First-principles data

formula; system; functional; remark; ΔE relative to 0.75 TiO2 (rutile) + 0.25 SnO2 (rutile) [meV per formula unit]
periodic (100) heterostructure of rutile-structured TiO2 and SnO2; alternating layers 3 and 1 cation planes thick, mechanically free; PBEsol; not checked against measurements; 49.1